DFT results

compound  symmetry  case  functional  remark  intrinsic resistivity at 300 K [μΩ·cm]
tetragonal MgAgCu2  No. 119  -  GGA-PBEsol  -  3.6
HfTi2Cu2NiAl3  Amm2  -  GGA-PBEsol  -  58.5
tetragonal MgAu2Zn  No. 123  -  GGA-PBEsol  -  7.3
tetragonal Pd5CdP  No. 123  -  r²SCAN  -  10.3
NbVN  P4/nmm  -  r²SCAN  -  18.7
MgCd  P4/mmm  on the lattice of PdCd  GGA-PBEsol  -  3.2
cubic Li2PtSn  No. 216  -  GGA-PBEsol  doubtful: two programs disagree under PBEsol  9.0
Ca3PdAg2  P4/mmm  -  r²SCAN  -  12.5
MgTiCu2Ga2  P-3m1  -  r²SCAN  -  13.9
orthorhombic Ti3NbC2N2  No. 65  -  r²SCAN  -  23.3
PtZn3  P63/mmc  -  r²SCAN  -  8.6
hexagonal La2PtPdP2  No. 187  -  r²SCAN  -  48.7
rhombohedral Sr2Ir3Ag  No. 166  -  GGA-PBEsol  doubtful  144.3
orthorhombic TiNb6Ga  No. 38  -  r²SCAN  -  60.7
monoclinic Sr2PdSn3  No. 8  -  r²SCAN  -  52.8
tetragonal ScZrGe  No. 129  -  GGA-PBEsol  -  47.7